Calculated properties

According to rev-vdW-DF2 on r2SCAN+rVV10 geometries, one CO2 molecule in amorphous GeSe2 (at one cell's bottleneck, centred 2.28 Å from the nearest atom of the undisturbed glass, closest contact O to Se 3.00 Å) (remark: not checked against measurements; a learned potential made the glass) has a barrier to permeation (highest point of the easiest path through the glass, relative to the free gas) of 0.43 eV and a barrier to diffusion (highest point of the easiest path through the glass, relative to the lowest site) of 0.81 eV.